DFT results

Crystal & System & Theory & Remark & Change in standard Gibbs free energy at 25 °C [kJ mol⁻¹] \\
\hline
the aqueous conversion of [Zn(CH2N5)(OH)(H2O)2] (distorted tetrahedral, singlet, ligand bound by 1 ring N) to [Zn(CH2N5)(OH)(H2O)3] (trigonal bipyramidal, singlet, ligand bound by 1 ring N) & balanced by liquid water; ligand, in any protonation state: 5-aminotetrazolate & PBE0-D3(BJ)/SMD//B3LYP-D4 with no outer waters & not checked against measurements & 6.2 \\
aqueous conversion of [Hg(NH3)2(H2O)3]²⁺ (trigonal bipyramidal, singlet) to [Hg(NH3)2]²⁺ (linear, singlet) & reaction balanced with liquid water & LC-ωPBE-D3(BJ)/SMD//B3LYP-D4 with no outer waters & not checked against measurements & -11.3 \\
[TiBr(OH)$_3$(H$_2$O)$_2$](aq) (distorted O$_h$, singlet) → [TiBr(OH)$_3$(H$_2$O)](aq) (TBP, singlet) & reaction balanced with liquid water & PBE0-D3(BJ)/SMD//B3LYP-D4 with no outer waters & not checked against measurements & 5.7 \\
the aqueous conversion of [CoF2(H2O)4]⁺ (octahedral, singlet) to [CoF2(H2O)4]⁺ (octahedral, quintet) & - & LC-ωPBE-D3(BJ)/SMD//B3LYP-D4 with no outer waters & not checked against measurements & -13.7 \\
the aqueous conversion of [AlF4(H2O)2]⁻ (octahedral, singlet) to [AlF4]⁻ (tetrahedral, singlet) & balanced by liquid water & LC-ωPBE-D3(BJ)/SMD//B3LYP-D4 with no outer waters & not checked against measurements & -40.7 \\
aqueous conversion of [MoOF(OH)3]⁻ (distorted square pyramidal, doublet) to [MoOF(OH)3(H2O)]⁻ (octahedral, doublet) & reaction balanced with liquid water & PBE0-D3(BJ)/SMD//B3LYP-D4 with no outer waters & not checked against measurements & 21.0 \\
the aqueous conversion of [Cu(H3SiO4)(H2O)5]⁺ (octahedral, doublet, ligand bound by 1 O, protonated at O ×3) to [Cu(H3SiO4)(H2O)3]⁺ (square planar, doublet, ligand bound by 1 O, protonated at O ×3) & balanced by liquid water; ligand, in any protonation state: silicate & r²SCAN-D4/SMD//B3LYP-D4 with no outer waters & not checked against measurements & 6.9 \\
aqueous conversion of [ZrF(H2O)7]³⁺ (dodecahedral, singlet) to [ZrF(H2O)8]³⁺ (tricapped trigonal prismatic, singlet) & reaction balanced with liquid water & ωB97M-V/SMD//B3LYP-D4 with no outer waters & not checked against measurements & 18.5 \\
aqueous conversion of [Sn(NH3)(OH)(H2O)3]⁺ (roughly square pyramidal, singlet) to [Sn(NH3)(OH)(H2O)2]⁺ (seesaw, singlet) & reaction balanced with liquid water & PBE0-D3(BJ)/SMD//B3LYP-D4 with no outer waters & not checked against measurements & -16.9 \\
aqueous conversion of [Cu(NH2OH)(H2O)5]²⁺ (octahedral, doublet, ligand bound by 1 amine N, protonated at O on N) to [Cu(NH2OH)(H2O)4]²⁺ (square pyramidal, doublet, ligand bound by 1 amine N, protonated at O on N) & balanced by liquid water; ligand, in any protonation state: hydroxylamine & PBE0-D3(BJ)/SMD//B3LYP-D4 with no outer waters & not checked against measurements & 6.6 \\
aqueous conversion of [Co(C2H3O3)(H2O)4]⁺ (octahedral, quartet, ligand bound by 1 alcohol OH and 1 carboxyl O, protonated at coordinated alcohol O) to [Co(C2H3O3)(H2O)3]⁺ (trigonal bipyramidal, quartet, ligand bound by 1 alcohol OH and 1 carboxyl O, protonated at coordinated alcohol O) & balanced by liquid water; ligand, in any protonation state: glycolate & r²SCAN-D4/SMD//B3LYP-D4 with no outer waters & not checked against measurements & 17.3 \\
aqueous conversion of [Y(H2PO4)(H2O)7]²⁺ (dodecahedral, singlet, ligand bound by 1 phosphoryl O, protonated at phosphoryl O ×2) to [Y(H2PO4)(H2O)8]²⁺ (capped square antiprismatic, singlet, ligand bound by 1 phosphoryl O, protonated at phosphoryl O ×2) & balanced by liquid water; ligand, in any protonation state: phosphate & ωB97M-V/SMD//B3LYP-D4 with 12 explicit outer waters and a learned potential's vibrations & not checked against measurements; unsure by about 10 kJ/mol & 16.0 \\
aqueous conversion of [Al(C2H3O2)3(H2O)3] (octahedral, singlet, ligand bound by 3 carboxyl O) to [Al(C2H3O2)3(H2O)2] (octahedral, singlet, ligand bound by 4 carboxyl O) & balanced by liquid water; ligand, in any protonation state: acetate & PBE0-D3(BJ)/SMD//B3LYP-D4 with no outer waters & not checked against measurements & 6.9 \\
aqueous conversion of [Ca(C2O4)(H2O)6] (dodecahedral, singlet, ligand bound by 2 carboxyl O) to [Ca(C2O4)(H2O)5] (pentagonal bipyramidal, singlet, ligand bound by 2 carboxyl O) & balanced by liquid water; ligand, in any protonation state: oxalate & r²SCAN-D4/SMD//B3LYP-D4 with no outer waters & not checked against measurements & -6.7 \\
the aqueous conversion of [Zn(NH3)(OH)(H2O)4]⁺ (octahedral, singlet) to [Zn(NH3)(OH)(H2O)2]⁺ (tetrahedral, singlet) & balanced by liquid water & ωB97M-V/SMD//B3LYP-D4 with 12 explicit outer waters and a learned potential's vibrations & not checked against measurements; unsure by about 10 kJ/mol & 16.0 \\
the aqueous conversion of [BiCl(OH)(H2O)4]⁺ (pentagonal pyramidal, singlet) to [BiCl(OH)(H2O)3]⁺ (square pyramidal, singlet) & balanced by liquid water & r²SCAN-D4/SMD//B3LYP-D4 with no outer waters & not checked against measurements & -6.5 \\